DFT results

With HSE06 on r²SCAN geometries, we obtain for an In atom (bonded to 5 O at 2.08 to 2.16 Å) in amorphous oxide with a metal composition of In:Ga:Zn = 1:1:2 (defect-free, melt-quenched sample 3) (remark: such values missed their lab check, which had only other elements; a learned potential made the glass) a quadrupole coupling C_Q of ¹¹⁵In of 113 MHz.
With r²SCAN+rVV10, we obtain for Rh cluster with 6 atoms on Rh(111) (best structure from the search, no reaction with the substrate) (remark: this method missed its lab check; the program warned about an electronic state; the slab's magnetism may be an artefact; its magnetic state differs between methods) a binding energy per atom against isolated adatoms (positive if bound) of 0.83 eV, an energy to detach one atom as an isolated adatom of 1.21 eV, an energy per atom relative to the bulk metal of 0.79 eV, a binding energy per atom against free atoms (positive if bound) of 5.00 eV, an energy to split into adsorbed clusters of 4 and 2 atoms of 1.69 eV and an energy to split into adsorbed clusters of 3 and 3 atoms of 1.52 eV.
Calculations on a shorted capacitor of polar (Pca21) Hf0.5Zr0.5O2 (111) between Ru(0001) electrodes (6 cation planes thick, ordered alloy, hcp Ru strained to fit the film, abrupt single-domain model, polarization counted from cubic fluorite, with 1/2 O added for each outermost cation at its top interface, polarized toward the top interface) with r²SCAN+rVV10 (remark: not checked against measurements) yield a shift of the top interface's electron barrier from the stoichiometric interface's of 0.42 eV.
Calculations on the etch step (*Si)2GeF2 + HF(g) → (*Si)GeF3 + *SiH (HF breaking the Ge-Si back bond; once the site has reacted with 1 HF) on H-terminated Si0.5Ge0.5(100)-(2×1) surface with one H per dimer atom (initial bond lengths at one Ge site: Ge–F 1.74 and 1.76 Å, Ge–Si 2.39 and 2.39 Å, cell area 1.22 nm²) with transition-state theory on rev-vdW-DF2//r²SCAN+rVV10 (remark: r2SCAN+rVV10 missed its lab check on barriers; one random arrangement of the alloy) yield a log10 of the rate of crossing the barrier in s⁻¹ (from the gas at 1 Torr, per free site, 25 °C) of -20.0, a log10 of the rate of crossing the barrier in s⁻¹ (from the gas at 1 Torr, per free site, 250 °C) of -10.2, a log10 of the rate of crossing the barrier in s⁻¹ (from the gas at 1 Torr, per free site, 600 °C) of -4.8, a log10 of the rate constant of crossing the barrier in s⁻¹ (from the adsorbed state, 25 °C) of -16.4, a log10 of the rate constant of crossing the barrier in s⁻¹ (from the adsorbed state, 250 °C) of -4.0 and a log10 of the rate constant of crossing the barrier in s⁻¹ (from the adsorbed state, 600 °C) of 2.6.
Calculations on an antimony-on-arsenic substitution (SbAs) in zinc-blende AlAs in F-43m (charge state 0, 1×10²⁰ defects per cm³) with r²SCAN + T-matrix and Boltzmann transport (remark: this method missed its lab check) yield a mean phonon-defect scattering rate (0.5 THz) of 0.0075 ns⁻¹, a mean phonon-defect scattering rate (1 THz) of 0.16 ns⁻¹, a mean phonon-defect scattering rate (1.5 THz) of 1.4 ns⁻¹, a mean phonon-defect scattering rate (2 THz) of 13 ns⁻¹, a mean phonon-defect scattering rate (3 THz) of 50 ns⁻¹ and a mean phonon-defect scattering rate (4 THz) of 33 ns⁻¹.
Calculations on the reaction [Hf(OH)4(H2O)2] + C6H6O2 ⇌ [Hf(C6H4O2)(OH)2(H2O)2] + 2 H2O in aqueous solution (ligand, in any protonation state: catecholate) with PBE0-D3(BJ)/SMD//B3LYP-D4 with 12 explicit outer waters (remark: not checked against measurements, and ωB97M-V/SMD's mean absolute error on binding constants is 1.8 log units) yield a log10 of the equilibrium constant at 25 °C of 7.7.
Calculations on the gas-phase dissociative ionization e⁻ + AlMe(hfac) → Al(hfac)⁺ + CH3 + 2 e⁻ (hfac: hexafluoroacetylacetonato) with PBE0-D3(BJ)//ωB97X-D3(BJ) (remark: not checked against measurements) yield a thermochemical threshold energy at 0 K of 10.75 eV.
With r²SCAN+rVV10, we obtain for a surface O atom (bonded to Si, and to Si of the adsorbate; 0.8 Å below the adsorbate-free surface's top heavy atom) beside reacted Si2Cl6 (split into Cl5Si2 (on O) and Cl (on Si)) on dried amorphous SiO2, with strained, exposed Si and 1.4 free OH per nm² (coverage 0.69 per nm²) (remark: one small patch, and a learned potential made the glass; the surface is metastable, as it has a lower form; other products may be lower) a bond length O-Si of 1.63 Å and a bond length O-Si (to the adsorbate) of 1.61 Å.
Calculations on an O atom (neighbours Zn at 1.93 Å (which has 5 O), Zn at 1.94 Å (3 O), Zn at 2.03 Å (5 O), In at 2.17 Å (6 O); 3.0 Å from the defect) at an O vacancy holding one H (charge -1; as H on metal; the missing O was bonded to 4 Zn; nearest metals Zn at 1.8 Å, Zn at 1.9 Å, Zn at 2.4 Å, Zn at 2.6 Å and Zn at 3.2 Å) in amorphous In-Zn oxide (In:Zn = 1:5) with LAK ΔSCF on r²SCAN geometries (remark: not checked against measurements; a learned potential made the glass; it may ionize in a larger cell; metals trap two of the electrons, and in HSE06 such forms are almost never as stable as charge +1; without the cell's charged background, about 0.2 eV higher per unit of positive charge) yield a core-level O 1s binding-energy shift (relative to its element's mean in the defect-free film) of -0.53 eV.
Calculations on Na on Cd's site at the intrinsic stacking fault on (111) in CdTe in F-43m (charge state -1) with r2SCAN yield a Bader charge of Na (on the site nearest the fault plane) of 0.82 e, a distance from Na to its nearest atom (on the site nearest the fault plane) of 2.955 Å, a Bader charge of Na (far from the fault) of 0.82 e and a distance from Na to its nearest atom (far from the fault) of 2.949 Å.
With r²SCAN+rVV10, we obtain for Ce-doped antipolar orthorhombic Pbca ZrO2 with 6.25% of the cation sites occupied by Ce (-2% biaxial strain relative to the polar phase's (001) plane, lowest-energy orientation for this phase, one Zr30Ce2O64 SQS cell) (remark: not checked against measurements) a shortest edge of the pseudocubic cell of 4.986 Å, a middle edge of the pseudocubic cell of 5.183 Å and a longest edge of the pseudocubic cell of 5.285 Å.
With transition-state theory on ωB97M-V//r²SCAN+rVV10, we obtain for the reaction O-H* + HfCl4 → O-HfCl3* + HCl at a full inhibitor layer of (dimethylamino)trimethylsilane (bound by SiMe3(NMe2) + H* → SiC3H9* + C2H7N; 3.9 per nm²), less one molecule per cell, on amorphous Ta2O5 with 4.7 OH per nm² (1.27 nm² cell, gas at 10 Pa) (remark: not checked against measurements; one patch of a glass that a learned potential made; the slab has a lower form; with estimated vibrations) a Arrhenius activation energy of the reaction from the adsorbed state (250 °C) of 1.03 eV, a log10 of the rate constant of the reaction from the adsorbed state in s⁻¹ (250 °C) of 3.2, a log10 of the reverse rate constant in s⁻¹ (250 °C) of 11.4 and a log10 of the reaction probability per collision (250 °C) of -5.1.